DFT (r2SCAN) run on PdCoMn₄V₆ in I4/mmm, tetragonal (remark: doubtful) finished: electronic DOS in a window of about ±0.4 eV centered on the Fermi energy = 0.754 states/eV per atom, spin polarisation in the vicinity of the Fermi level = 17.66 %, highest spin moment of any atom = 2.843 Bohr magnetons
rVV10 run on SrTaP2O8 in C2/m finished: electronic DOS in a window of about ±0.4 eV centered on the Fermi energy = 0.415 states/eV per atom
vdW-DF-cx run on V₂Se₅ in P2₁/m, monoclinic finished: electronic DOS in a window of about ±0.4 eV centered on the Fermi energy = 0.496 states/eV per atom, spin polarisation in the vicinity of the Fermi level = 50.65 %, highest spin moment of any atom = 1.213 Bohr magnetons
BEEF-vdW run on Bi₂EuNa₃S₆ in C2/m, monoclinic finished: electronic DOS in a window of about ±0.4 eV centered on the Fermi energy = 0.735 states/eV per atom, spin polarisation in the vicinity of the Fermi level = 71.25 %, highest spin moment of any atom = 6.290 Bohr magnetons
optB88-vdW run on Ir6Zn3Al2Ga in Immm, +1.2% shear strain between [001] and [010] finished: electronic DOS in a window of about ±0.4 eV centered on the Fermi energy = 0.294 states/eV per atom
DFT-PBEsol run on Al₂La₆CO in Fm3̄m, cubic finished: electronic DOS in a window of about ±0.4 eV centered on the Fermi energy = 0.614 states/eV per atom, arithmetic mean of the Voigt and Reuss shear moduli = 41.29 GPa, Young's modulus E in the Hill approximation = 102.8 GPa, highest Γ-point phonon frequency of the simulation cell = 398.3 cm⁻¹, ν_VRH = 0.245, speed of sound (longitudinal, polycrystalline) = 4.559 km/s
PBEsol+SOC run on PtGdCdGe₂ in F222, orthorhombic finished: electronic DOS in a window of about ±0.4 eV centered on the Fermi energy = 0.689 states/eV per atom, highest spin moment of any atom = 6.708 Bohr magnetons, magnitude of the largest atomic orbital magnetic moment = 0.140 Bohr magnetons
r2SCAN+SOC run on Ti₃ZrHf₂N₆ in C2/m, monoclinic, -0.8% axial strain in the [100] direction finished: electronic DOS in a window of about ±0.4 eV centered on the Fermi energy = 0.384 states/eV per atom, strain energy Es = 0.853 meV atom⁻¹, uniaxial stress (tension positive) = -3.218 GPa
DFT (r2SCAN) run on MoCrTi in Imma, orthorhombic finished: electronic DOS in a window of about ±0.4 eV centered on the Fermi energy = 0.640 states/eV per atom, highest Γ-point phonon frequency of the simulation cell = 385.9 cm⁻¹, excess enthalpy over a mechanical mixture of Fd3̄m TiCr₂ and Fd3̄m TiMo₂ = 28.02 meV atom⁻¹
hybrid DFT (HSE06) run on FeNb₅ in P4/mmm, tetragonal finished: electronic DOS in a window of about ±0.4 eV centered on the Fermi energy = 0.830 states/eV per atom, spin polarisation in the vicinity of the Fermi level = 6.60 %, highest spin moment of any atom = 2.803 Bohr magnetons
DFT (LDA) run on GaCoFeCrC in Pmmm, orthorhombic finished: electronic DOS in a window of about ±0.4 eV centered on the Fermi energy = 1.054 states/eV per atom, spin polarisation in the vicinity of the Fermi level = -7.43 %, highest spin moment of any atom = 1.139 Bohr magnetons
DFT-PBEsol run on Ge₃Pb₁₁ in R3m, rhombohedral finished: electronic DOS in a window of about ±0.4 eV centered on the Fermi energy = 0.302 states/eV per atom
DFT (r2SCAN) run on Nb₂CrCN₂ in Immm, orthorhombic, biaxially strained by -3% in the (010) plane finished: electronic DOS in a window of about ±0.4 eV centered on the Fermi energy = 0.395 states/eV per atom, highest Γ-point phonon frequency of the simulation cell = 802.6 cm⁻¹, highest spin moment of any atom = 2.370 Bohr magnetons, strain energy Es = 40.89 meV atom⁻¹, mean in-plane stress σ∥ (positive = tensile) = -23.13 GPa
hybrid DFT (HSE06) run on Sc6In3PN2 in C2/m finished: electronic DOS in a window of about ±0.4 eV centered on the Fermi energy = 0.324 states/eV per atom
DFT (r2SCAN) run on ordered Ga₂Al₀.₅In₀.₅NAs₂ in P1, triclinic finished: electronic DOS in a window of about ±0.4 eV centered on the Fermi energy = 0.035 states/eV per atom, highest Γ-point phonon frequency of the simulation cell = 653.0 cm⁻¹, excess enthalpy over a mechanical mixture of Cm Ga₂AlNAs₂ and Cm Ga₂InNAs₂ = 6.552 meV atom⁻¹
r2SCAN+D3(BJ)-ATM run on In₃Zn₃Pt₂PdZr₃ in Imm2, orthorhombic finished: electronic DOS in a window of about ±0.4 eV centered on the Fermi energy = 0.346 states/eV per atom
DFT-PBEsol run on Cd₂IrSr in Cm, monoclinic finished: electronic DOS in a window of about ±0.4 eV centered on the Fermi energy = 0.517 states/eV per atom, highest Γ-point phonon frequency of the simulation cell = 184.8 cm⁻¹
WC run on Ni₄PdPt in F4̄3m, cubic finished: electronic DOS in a window of about ±0.4 eV centered on the Fermi energy = 1.724 states/eV per atom, spin polarisation in the vicinity of the Fermi level = -52.49 %, highest spin moment of any atom = 0.694 Bohr magnetons
TM run on Pt4S2Se5Te in P3m1 finished: electronic DOS in a window of about ±0.4 eV centered on the Fermi energy = 0.268 states/eV per atom
PBEsol+U+SOC run on Co₂Ti₂Y in Fmmm, orthorhombic finished: electronic DOS in a window of about ±0.4 eV centered on the Fermi energy = 0.851 states/eV per atom
vdW-DF-C09 run on AgRuLa₂ in P2₁/m, monoclinic finished: electronic DOS in a window of about ±0.4 eV centered on the Fermi energy = 0.652 states/eV per atom
hybrid DFT (HSE06) run on ordered NiAl₁.₅In₀.₅ in Pn3̄m, cubic (remark: doubtful) finished: electronic DOS in a window of about ±0.4 eV centered on the Fermi energy = 0.313 states/eV per atom
optPBE-vdW run on Zn₂Ni₂PtCoTi₂ in C222, orthorhombic finished: electronic DOS in a window of about ±0.4 eV centered on the Fermi energy = 0.566 states/eV per atom, excess enthalpy over a mechanical mixture of I4̄m2 TiPtNiZn and I4̄m2 TiCoNiZn = 12.34 meV atom⁻¹
optB88-vdW run on Ba4Cd in P-1 finished: electronic DOS in a window of about ±0.4 eV centered on the Fermi energy = 1.342 states/eV per atom